Computed values

Formula & Space group & System & Method & Remark & Result \\
\hline
Fr$_{3}$LuF$_{6}$ & I4/m & neutral F vacancy defect (Vac$_{F}$) (4-fold site), 30-atom host supercell & r²SCAN & - & total magnetic moment per cell 1 Bohr magnetons; largest local magnetic moment (spin contribution) 0.039 Bohr magnetons \\
RuRhCoAl & P3m1 & neutral antisite Al on the Ru sublattice (Al$_{Ru}$), 36-atom host supercell & r²SCAN & doubtful & total magnetic moment per cell 23.9 Bohr magnetons \\
Cu$_{2}$In$_{2}$SiS$_{6}$ & Cc & neutral In vacancy defect (Vac$_{In}$) (site 1 of 2), 44-atom host supercell & GGA-PBEsol & doubtful & total magnetic moment per cell 0.319 Bohr magnetons; largest local magnetic moment (spin contribution) 0.061 Bohr magnetons \\
Ag$_{2}$ZnI$_{4}$ & Pmn2$_{1}$ & Bi-for-Zn substitution (Bi$_{Zn}$), on 1 of 4 sublattice sites & MS-PBEl & - & total magnetic moment per cell 0.997 Bohr magnetons; largest local magnetic moment (spin contribution) 0.381 Bohr magnetons \\
AlHfNbO$_{6}$ & P4$_{2}$nm & N-for-O substitution (N$_{O}$) (site 1 of 3), with 8.33% nitrogen & WC & - & total magnetic moment per cell 1 Bohr magnetons; largest local magnetic moment (spin contribution) 0.587 Bohr magnetons \\
Y$_{2}$CI$_{2}$ & P$\bar{3}$m1 & neutral C vacancy defect (Vac$_{C}$), 45-atom host supercell & rVV10 & doubtful & total magnetic moment per cell 0.485 Bohr magnetons; largest local magnetic moment (spin contribution) 0.015 Bohr magnetons \\
CoAsO$_{4}$ & Pnc2 & Zn-for-Co substitution (Zn$_{Co}$), on 1 of 4 sublattice sites & r²SCAN & - & total magnetic moment per cell 1 Bohr magnetons; largest local magnetic moment (spin contribution) 0.274 Bohr magnetons \\
TaNbO$_{5}$ & P2$_{1}$/m & N-for-O substitution (N$_{O}$) (next to 3 Nb), with 10% nitrogen & GGA-PBEsol & doubtful & total magnetic moment per cell 0.458 Bohr magnetons; largest local magnetic moment (spin contribution) 0.254 Bohr magnetons \\
D022 VPd3 & I4/mmm & Fe substituting for V, 1 in 8 & TASK & doubtful & total magnetic moment per cell 17.27 Bohr magnetons \\
MgCd$_{4}$Hg$_{3}$S$_{8}$ & P3m1 & Sb-for-Hg substitution (Sb$_{Hg}$) (site 3 of 3), on 1 of 9 sublattice sites & HLE17 & doubtful: the moment doesn't fit the electron count, so bands are partly filled on this k-mesh & total magnetic moment per cell 0.810 Bohr magnetons; largest local magnetic moment (spin contribution) 0.269 Bohr magnetons \\
La$_{2}$NiGaO$_{6}$ & C2/m & neutral O vacancy defect (Vac$_{O}$) (site 2 of 2), 40-atom host supercell & r²SCAN & doubtful & total magnetic moment per cell 4 Bohr magnetons \\
Gd$_{3}$Cu$_{3}$Sb$_{4}$ & I$\bar{4}$3d & neutral Cu vacancy defect (Vac$_{Cu}$), 40-atom host supercell & GGA-PBEsol & doubtful & total magnetic moment per cell 83.61 Bohr magnetons; largest local magnetic moment (spin contribution) 6.950 Bohr magnetons \\